DFT results

When Au3NiSn4 (space group Pmma) is calculated with MACE-MPA-0 (machine-learned potential), the shear modulus (VRH average) is 21.10 GPa, the polycrystalline Young's modulus (Hill) is 58.17 GPa, the Poisson's ratio from the Hill-averaged bulk and shear moduli is 0.379, the polycrystalline longitudinal sound velocity is 3.211 km/s, the transverse elastic wave velocity in the polycrystal is 1.419 km/s and the Debye temperature derived from elastic moduli is 169.5 K.

We ran PET-OMat-S (machine-learned potential) on TiCu (space group Pm3̄m, #221) (in the ScCu lattice) and found that its shear modulus (VRH average) is 26.66 GPa, its polycrystalline Young's modulus (Hill) is 69.77 GPa, its C11 is 78.35 GPa, its C12 is 51.95 GPa and its C44 is 42.54 GPa. When unstrained TiCu (amorphous) is measured, the Young's modulus is 96.7 GPa (293 K).

When TiVSi₂ (space group Pmmm, #47) is calculated with PET-OMat-S (machine-learned potential), the shear modulus (VRH average) is 61.14 GPa, the polycrystalline Young's modulus (Hill) is 161.0 GPa, the Poisson's ratio from the Hill-averaged bulk and shear moduli is 0.317, the polycrystalline longitudinal sound velocity is 6.997 km/s, the transverse elastic wave velocity in the polycrystal is 3.622 km/s and the Debye temperature derived from elastic moduli is 503.2 K.

We ran SevenNet-l3i5 (machine-learned potential) on Sr₂TiNbO₆ (space group P4/mmm, #123) and found that its shear modulus (VRH average) is 81.05 GPa, its polycrystalline Young's modulus (Hill) is 208.6 GPa, its C11 is 308.7 GPa, its C12 is 95.05 GPa, its C13 is 91.60 GPa and its C33 is 294.0 GPa.

We ran PET-OMat-S (machine-learned potential) on RuCo₃Si₈ (space group C2/m, #12) and found that its shear modulus (VRH average) is 48.70 GPa and its polycrystalline Young's modulus (Hill) is 132.4 GPa.

When Mg3HgF8 (space group C2/m) is calculated with PBEsol, the shear modulus (VRH average) is 33.82 GPa and the polycrystalline Young's modulus (Hill) is 89.70 GPa.

We ran PBEsol on CdHgZnSe3 (space group Imm2) and found that its shear modulus (VRH average) is 17.70 GPa, its polycrystalline Young's modulus (Hill) is 48.01 GPa, its Poisson's ratio from the Hill-averaged bulk and shear moduli is 0.356, its polycrystalline longitudinal sound velocity is 3.507 km/s, its transverse elastic wave velocity in the polycrystal is 1.657 km/s and its Debye temperature derived from elastic moduli is 186.4 K.

When CuAu-ordered InGaP2 (space group P-4m2) is calculated with MACE-MPA-0 (machine-learned potential), the shear modulus (VRH average) is 36.21 GPa, the polycrystalline Young's modulus (Hill) is 93.48 GPa, the C11 is 126.9 GPa, the C12 is 38.45 GPa, the C13 is 57.80 GPa and the C33 is 108.5 GPa.

We ran SevenNet-0 (machine-learned potential) on Sr2SnNbO6 (space group P4/mmm) and found that its shear modulus (VRH average) is 69.87 GPa, its polycrystalline Young's modulus (Hill) is 179.8 GPa, its C11 is 275.4 GPa, its C12 is 65.07 GPa, its C13 is 76.53 GPa and its C33 is 276.3 GPa.

When zinc-blende SiGe (space group F4̄3m, #216) is calculated with Tersoff (force field), the shear modulus (VRH average) is 56.96 GPa, the polycrystalline Young's modulus (Hill) is 140.1 GPa, the structural energy difference relative to the Cm form is 2.21 meV atom⁻¹, the Poisson's ratio from the Hill-averaged bulk and shear moduli is 0.230, the empirically predicted hardness H_V is 8.601 GPa and the polycrystalline longitudinal sound velocity is 6.424 km/s.

We ran EAM (force field) on PtNiAl4 (space group I422) and found that its shear modulus (VRH average) is 7.73 GPa, its polycrystalline Young's modulus (Hill) is 22.21 GPa, its C11 is 61.00 GPa, its C12 is 59.17 GPa, its C13 is 44.25 GPa and its C33 is 125.1 GPa.

We ran PET-OMat-S (machine-learned potential) on cubic perovskite KBiO₃ and found that its shear modulus (VRH average) is 66.19 GPa, its polycrystalline Young's modulus (Hill) is 157.2 GPa, its C11 is 226.3 GPa, its C12 is 12.77 GPa, its C44 is 47.57 GPa and its Poisson's ratio from the Hill-averaged bulk and shear moduli is 0.188.